DFT results

the lanthanum yttrium lutetium oxide La2Y2Lu2O9 [P3m1] (uniaxial strain ∥ [0001]: +2.4%, transverse dimensions constant) was studied in r²SCAN+rVV10, where its calculated Eg equals 4.01 eV.

the platinum palladium silicide PtPd3Si4 [P4mm] was studied in WC, where its calculated Eg equals 0.00 eV.

TiPtS4 [C2/m] (on the lattice of ZrPtS4) was studied in r2SCAN, where its calculated Eg equals 0.44 eV.

Within HSE06@PBE, Cd3Zn3STe5 [Cm] (-1% biaxial strain in the (001) plane) is found to have a calculated Eg of 1.44 eV.

Within HSE06, the magnesium cadmium selenide MgCdSe2 [R3m] is found to have a calculated Eg of 2.22 eV.

CsGeI3 [Pm-3m] (on the lattice of CsSnI3) was studied in PBE0, where its calculated Eg equals 2.06 eV. Measurements on unstrained CsGeI3 (phase not stated) find a band gap of 1.6 eV (approximate value).

CsLi3S2 [P-3m1] was studied in HSE06, where its calculated Eg equals 3.56 eV.

the gallium aluminum nitride GaAlN2 [P3m1] (ε_biax = +1% in the (0001) plane) was studied in HSE06@PBE, where its calculated Eg equals 4.10 eV.

Within r2SCAN, Ba4HfZrTi2O12 [Amm2] is found to have a calculated Eg of 2.81 eV.

Within GFN1-xTB (tight binding), a sheet of WMo2S6 (+1.2% biaxial strain in its plane) is found to have a calculated Eg of 1.19 eV.

NaPAsI [P4mm] was studied in r²SCAN+rVV10, where its calculated Eg equals 0.96 eV.

intermetallic Au3Ag2In2Sn2 [Imm2] (ε_biax = -0.75% in the (100) plane) was studied in TPSS, where its calculated Eg equals 0.00 eV.

Pb2HfTiO6 [P4mm] was studied in HSE06, where its calculated Eg equals 3.00 eV.

Within HSE06, SrCaSnZrO6 [F-43m] is found to have a calculated Eg of 5.53 eV.

the barium lead titanium oxide BaPbTi2O6 [I4mm] was studied in GW (G0W0@PBE), where its calculated Eg equals 3.68 eV.

RuCo3Si4 [R3] (-4.5% uniaxial strain along [1-100]) was studied in WC, where its calculated Eg equals 0.00 eV.

Within vdW-DF-C09, WMo3S8 [Imm2] (+0.5% biaxial strain in the (010) plane) is found to have a calculated Eg of 0.75 eV.

rock-salt lead(II) selenide (ε_biax = +1.6% in the (001) plane) was studied in PBE, where its calculated Eg equals 0.50 eV. As measured, unstrained PbSe (NaCl type, Fm-3m) has a band gap of 0.26 eV (at L).

rock-salt cesium chloride [Fm-3m] was studied in RPBE, where its calculated Eg equals 4.83 eV. In the lab, CsCl (Pm-3m) shows a band gap of 8.4 eV (approximate, exciton absorption not clearly separated, optical absorption).

NbC (niobium(IV) carbide) [Fm-3m] (at the lattice parameters of VC) was studied in PBEsol, where its calculated Eg equals 0.00 eV. When unstrained NbC (NaCl type, Fm-3m) is measured, the band gap is 0 eV (a metal, no gap).

Within HSE06@PBE, Al2BN3 [P63mc] is found to have a calculated Eg of 5.71 eV.

the magnesium cadmium zinc oxide MgCdZn2O4 [P3m1] (+2.25% biaxial strain parallel to (11-20), zero out-of-plane strain) was studied in PBE0@PBE, where its calculated Eg equals 2.67 eV.

the yttrium scandium indium nitride YSc2InN4 [I-4m2] (ε_biax = +2.4% in the (110) plane) was studied in PBE, where its calculated Eg equals 0.59 eV.

the hafnium titanium nitride HfTi5N6 [P2/m] was studied in PBEsol, where its calculated Eg equals 0.00 eV.